{"compound": "Zn(OH)F", "space_group": "P212121", "method": "HSE", "formation energy per atom [eV per atom]": -1.75}
{"compound": "BeCr2O4", "space_group": "Pnma", "system": "ion: Cu, by: interstitial, directions: 1", "method": "HSE06 (on a learned potential's structures, which DFT didn't relax again where its forces were small, with any size correction from that potential's own relaxations, and in HSE06's lattice)", "HSE06 migration barrier of interstitial Cu along the lowest-energy path [eV]": 1.61}